O8 Sn3 Ti1 in Immm, (011) facet by DFT-r2SCAN -> E<sub>surf</sub> 1.31 J/m^2
As1 Na1 in P2<sub>1</sub>/c, (101) facet by r²SCAN+rVV10 -> E<sub>surf</sub> 0.39 J/m^2
N5 Na1 Ta3 in Cmcm, (023) facet by DFT-r2SCAN -> E<sub>surf</sub> 1.21 J/m^2
ZrMoGe in Pnma, (112) surface by DFT-r2SCAN -> E<sub>surf</sub> 2.11 J/m^2
Ba1 P2 Sn2 in P4<sub>2</sub>mc, (100) facet by DFT-r2SCAN (remark: perhaps lowered by a distortion) -> E<sub>surf</sub> 0.83 J/m^2
N3 Sc1 Ti2 in I4/mmm, (110) facet by DFT-r2SCAN -> E<sub>surf</sub> 1.38 J/m^2
Bi3Al5O12 in Ia-3d, (100) surface by DFT-r2SCAN -> E<sub>surf</sub> 1.21 J/m^2
Cu2 Mg1 S3 Si1 Te1 in Cm, (001) facet by DFT-r2SCAN (remark: may be polar) -> E<sub>surf</sub> 0.91 J/m^2
Hf2GaC in P63/mmc, (0001) surface by DFT-r2SCAN -> E<sub>surf</sub> 2.20 J/m^2
Nb3Bi in Pm-3n, (221) surface by DFT-r2SCAN -> E<sub>surf</sub> 1.89 J/m^2
Ba1 Ga2 Ge1 Se6 in P1, (010) facet by DFT-r2SCAN -> E<sub>surf</sub> 0.35 J/m^2
Co1 Fe6 in R-3m, (11-23) facet by DFT-r2SCAN -> E<sub>surf</sub> 2.74 J/m^2
TaBr4Cl in P-1, (01-1) surface by DFT-r2SCAN -> E<sub>surf</sub> 0.03 J/m^2
Mg4 Nb2 O9 in P-3c1, (10-12) facet by DFT-r2SCAN -> E<sub>surf</sub> 1.24 J/m^2
B2 Ir5 Sc2 Ti1 in P4/mbm, (211) facet by DFT-r2SCAN -> E<sub>surf</sub> 2.37 J/m^2
Ca4GeN4 in C2/c, (111) surface by DFT-r2SCAN -> E<sub>surf</sub> 0.95 J/m^2
C1 Hf3 N2 in Immm, (010) facet by DFT-r2SCAN -> E<sub>surf</sub> 1.79 J/m^2
Co2 Ni3 Th1 in Cmmm, (100) facet by DFT-r2SCAN -> E<sub>surf</sub> 2.09 J/m^2
Hf1 Ir6 Y5 in Cmmm, (010) facet by DFT-r2SCAN -> E<sub>surf</sub> 1.32 J/m^2
Gd1 O4 V2 in Pnma, (101) facet by DFT-r2SCAN -> E<sub>surf</sub> 1.43 J/m^2
Al2 P1 Sb1 in P-4m2, (113) facet by DFT-r2SCAN -> E<sub>surf</sub> 0.79 J/m^2
Pb4TiO6 in Cc, (111) surface by DFT-r2SCAN -> E<sub>surf</sub> 0.24 J/m^2
N3 Pr4 in R-3m, (0001) facet by DFT-PBEsol -> E<sub>surf</sub> 0.76 J/m^2
Ag1 Ga5 S8 in P-42m, (001) facet by DFT-r2SCAN (remark: may be polar) -> E<sub>surf</sub> 0.55 J/m^2
orthorhombic CaGeO<sub>3</sub> perovskite, (110) facet by DFT-r2SCAN -> E<sub>surf</sub> 1.23 J/m^2
Fe3 Pd4 in C2/m, (112) facet by DFT-r2SCAN -> E<sub>surf</sub> 1.69 J/m^2
half-Heusler MgCuSb, (210) facet by DFT-r2SCAN -> E<sub>surf</sub> 0.88 J/m^2
Ge2 Se1 Te1 in R-3m, (21-34) facet by DFT-r2SCAN -> E<sub>surf</sub> 0.21 J/m^2
B6 V5 in Cmmm, (151) facet by DFT-r2SCAN -> E<sub>surf</sub> 3.48 J/m^2
In5 Li1 O8 in F-43m, (110) facet by DFT-r2SCAN -> E<sub>surf</sub> 1.15 J/m^2
V2AlN in P63/mmc, (10-10) surface by DFT-PBEsol -> E<sub>surf</sub> 2.02 J/m^2
Cd2 Se1 Te1 in R3m, (11-20) facet by r²SCAN+rVV10 -> E<sub>surf</sub> 0.38 J/m^2